{"formula": "Li2TaNb5O16", "sg": "P1", "xc": "hybrid DFT (HSE06)", "remark": "doubtful: it includes the strain energy of another functional's geometry", "mixing enthalpy with respect to C2/c LiTa3O8 and C2/c LiNb3O8 [meV/atom]": 2.097}